| Compound | Space group | System | Method | r2SCAN superconducting critical temperature from the anisotropic Eliashberg equations with any spin–orbit coupling (SOC) correction applied [K] |
|---|---|---|---|---|
| CaZnGe2 | P-3m1 | spin-orbit: if heavy | anisotropic Eliashberg theory in r²SCAN | 0.3 |